Computed values

Task: estimate the rev-vdW-DF2 result for BC adsorbed on the Al-terminated RuAl(100) surface.
Answer: d_min(B–Al), adsorbate B to surface Al 2.03 Å, d_min(C–Al), adsorbate C to surface Al 1.91 Å and B-C bond length of the adsorbed species 1.40 Å

Q: What does ωB97M-V//PBE0-D3(BJ) give for gaseous ZrCl3?
A: The ground-state spin multiplicity is 2.